Calculated properties

* monoclinic ruthenium(IV) oxide in C2/m, #12: r2SCAN elastic constant C44 80.0 GPa, elastic constant C55 52.5 GPa, elastic constant C66 109 GPa, elastic constant C15 -49.5 GPa, elastic constant C25 -27.0 GPa, elastic constant C35 -6.8 GPa
* Y2Mg3Cu2 in C2/m: r2SCAN elastic constant C11 73.0 GPa, elastic constant C12 53.4 GPa, elastic constant C13 36.6 GPa, elastic constant C22 68.6 GPa, elastic constant C23 52.3 GPa, elastic constant C33 77.2 GPa
* trigonal Sr3MgIr2O9 in P-3m1, #164: r2SCAN elastic constant C11 267 GPa, elastic constant C12 102 GPa, elastic constant C13 107 GPa, elastic constant C33 267 GPa, elastic constant C44 88.7 GPa, elastic constant C14 -7.3 GPa
* La5Pb3As in P63/mcm: r2SCAN elastic constant C11 111 GPa, elastic constant C12 32.9 GPa, elastic constant C13 31.1 GPa, elastic constant C33 64.4 GPa, elastic constant C44 23.6 GPa
* tetragonal HfTi3Zn2 in P4mm, #99: r2SCAN elastic constant C11 193 GPa, elastic constant C12 62.1 GPa, elastic constant C13 105 GPa, elastic constant C33 151 GPa, elastic constant C44 120 GPa, elastic constant C66 38.7 GPa
* Sc3MgN in Pm: r2SCAN elastic constant C46 -5.9 GPa
* monoclinic Y2CrN4 in P21/m, #11: r2SCAN (remark: elastically unstable) elastic constant C44 44.9 GPa, elastic constant C55 79.9 GPa, elastic constant C66 12.5 GPa, elastic constant C15 -35.0 GPa, elastic constant C25 -11.2 GPa, elastic constant C35 -25.4 GPa
* orthorhombic Mn2B3 in Cmcm, #63: r2SCAN elastic constant C11 246 GPa, elastic constant C12 63.1 GPa, elastic constant C13 58.8 GPa, elastic constant C22 448 GPa, elastic constant C23 85.0 GPa, elastic constant C33 513 GPa
* BaZnPF in P4/nmm: r2SCAN elastic constant C11 118 GPa, elastic constant C12 29.0 GPa, elastic constant C13 40.5 GPa, elastic constant C33 88.0 GPa, elastic constant C44 37.3 GPa, elastic constant C66 28.4 GPa
* Sr2CaAl2Ge2 in Immm: r2SCAN elastic constant C44 20.9 GPa, elastic constant C55 30.4 GPa, elastic constant C66 34.4 GPa
* monoclinic PS in P21/c, #14: r²SCAN+rVV10 elastic constant C11 17.8 GPa, elastic constant C12 5.5 GPa, elastic constant C13 5.2 GPa, elastic constant C22 88.6 GPa, elastic constant C23 5.1 GPa, elastic constant C33 19.2 GPa
* tetragonal Y3Pd2Ag in P4/mmm, #123: r2SCAN elastic constant C11 130 GPa, elastic constant C12 69.2 GPa, elastic constant C13 63.1 GPa, elastic constant C33 133 GPa, elastic constant C44 30.2 GPa, elastic constant C66 31.6 GPa
* monoclinic Rh3IrSn4 in Pm, #6: r2SCAN elastic constant C11 262 GPa, elastic constant C12 128 GPa, elastic constant C13 116 GPa, elastic constant C22 173 GPa, elastic constant C23 106 GPa, elastic constant C33 135 GPa
* X2-Lu2SiO5 in C2/c: r2SCAN elastic constant C46 13.6 GPa
* monoclinic La4IrSn2 in C2/m, #12: r2SCAN elastic constant C11 70.5 GPa, elastic constant C12 35.7 GPa, elastic constant C13 36.4 GPa, elastic constant C22 91.4 GPa, elastic constant C23 48.9 GPa, elastic constant C33 99.7 GPa
* C6H14N4O2 in C2/c: r²SCAN+rVV10 elastic constant C46 0.0 GPa
* orthorhombic RbTeF5 in Pnma, #62: r2SCAN elastic constant C44 9.1 GPa, elastic constant C55 7.7 GPa, elastic constant C66 13.6 GPa
* orthorhombic calcium plumbate in Pbam, #55: r2SCAN elastic constant C44 70.8 GPa, elastic constant C55 43.0 GPa, elastic constant C66 61.4 GPa
* orthorhombic BaLa2MgO5 in Immm, #71: r2SCAN elastic constant C44 39.4 GPa, elastic constant C55 79.2 GPa, elastic constant C66 33.7 GPa
* monoclinic Ag2In8Ga in C2/m, #12: r2SCAN elastic constant C46 2.2 GPa
* monoclinic La5Pt2Ge5 in C2/m, #12: r2SCAN elastic constant C44 24.2 GPa, elastic constant C55 22.4 GPa, elastic constant C66 43.9 GPa, elastic constant C15 5.8 GPa, elastic constant C25 -4.7 GPa, elastic constant C35 3.2 GPa
* cubic RhPtGe in F-43m, #216: r2SCAN elastic constant C11 342 GPa, elastic constant C12 138 GPa, elastic constant C44 52.3 GPa
* ScCuAs2 in P4/nmm: r2SCAN elastic constant C11 188 GPa, elastic constant C12 79.1 GPa, elastic constant C13 63.9 GPa, elastic constant C33 146 GPa, elastic constant C44 46.9 GPa, elastic constant C66 65.8 GPa
* monoclinic Sc2FeSi2 in C2/m, #12: r2SCAN elastic constant C44 78.4 GPa, elastic constant C55 74.7 GPa, elastic constant C66 91.6 GPa, elastic constant C15 -6.5 GPa, elastic constant C25 1.1 GPa, elastic constant C35 7.8 GPa